Calculated properties

HSE06 predicts that monoclinic FO in No. 5 has a theoretical band gap of 5.12 eV. HSE06 gives monoclinic CF7N in No. 8 a theoretical band gap of 9.42 eV.